Co5Si [Cmmm]; r²SCAN; plasma energy 5.70 eV; Fermi velocity vF (rms) 4.40 ×10⁵ m/s; λ × ρ0 7.89 ×10⁻¹⁶ Ω m²; min. plasma freq. 4.80 eV; largest principal plasma frequency 6.30 eV; ρ × λ (best axis) 6.22 ×10⁻¹⁶ Ω m²
NbSc2Si2 [P4/mbm, no. 127]; r²SCAN; plasma energy 2.19 eV; Fermi velocity vF (rms) 3.03 ×10⁵ m/s; λ × ρ0 33.2 ×10⁻¹⁶ Ω m²; min. plasma freq. 1.39 eV; largest principal plasma frequency 2.49 eV; ρ × λ (best axis) 26.3 ×10⁻¹⁶ Ω m²
Ga4LaNiRh2 [R-3m, no. 166]; r²SCAN; plasma energy 4.50 eV; Fermi velocity vF (rms) 5.41 ×10⁵ m/s; λ × ρ0 14.7 ×10⁻¹⁶ Ω m²; min. plasma freq. 2.68 eV; largest principal plasma frequency 5.17 eV; ρ × λ (best axis) 11.8 ×10⁻¹⁶ Ω m²
Sc2HfFe [Cmcm]; r²SCAN; plasma energy 2.25 eV; Fermi velocity vF (rms) 2.19 ×10⁵ m/s; λ × ρ0 23.1 ×10⁻¹⁶ Ω m²; min. plasma freq. 1.70 eV; largest principal plasma frequency 2.89 eV; ρ × λ (best axis) 14.8 ×10⁻¹⁶ Ω m²